Simulation summary

Q: What does r2SCAN on HSE06 geometries give for Mg on Hf's site next to Y on Hf's site in monoclinic HfO2 (P21/c) (charge 0, spin 1/2, about C1 symmetry, nucleus: Hf with 7 O at 2.09 to 2.26 Å, 3.1 Å from the atom with the most spin) (remark: the isotropic part lacks core polarization)?
A: The isotropic ¹⁷⁷Hf hyperfine coupling a is -8.16 MHz and the axial ¹⁷⁷Hf hyperfine coupling b (A∥ = a + 2b) is 0.31 MHz.

Task: estimate the DD-PBE0 on HSE06 geometries result for La on Hf's site next to Si on Hf's site in HfSiO4 (I41/amd) (charge -2, spin 1/2, about C1 symmetry, nucleus: Hf with 8 O at 2.00 to 2.36 Å, 3.94 Å from the atom with the most spin) (remark: the isotropic part lacks core polarization).
Answer: isotropic ¹⁷⁷Hf hyperfine coupling a -1.55 MHz and axial ¹⁷⁷Hf hyperfine coupling b (A∥ = a + 2b) -0.08 MHz

Task: estimate the DD-PBE0 on HSE06 geometries result for the Y_Hf defect in HfZrO4 (Pc) (polar orthorhombic phase, Hf and Zr in alternate (001) planes, charge 0, spin 1/2, about C1 symmetry, nucleus: Hf with 7 O at 2.02 to 2.22 Å, 2.21 Å from the atom with the most spin) (remark: a lower, rearranged state exists; the defect's images may have set the spin's place; the isotropic part lacks core polarization).
Answer: isotropic ¹⁷⁷Hf hyperfine coupling a -20.8 MHz and axial ¹⁷⁷Hf hyperfine coupling b (A∥ = a + 2b) -0.73 MHz